Formula	Case	Method	Remark	Zn 2p3/2 chemical shift referenced to the substrate's own Zn 2p3/2 line [eV]
bare wurtzite ZnO(10-10)	surface Zn atom (bonded to 3 O, and to F of the adsorbate; 0.1 Å above the adsorbate-free surface's top heavy atom; one of 2 alike) beside the adsorbed product of the step WF6 → WF5* + F*, coverage 0.75 per nm²	PBEsol ΔSCF on r2SCAN+rVV10 geometries	its lab check passed, but had no case like this; the product may have lower forms	0.71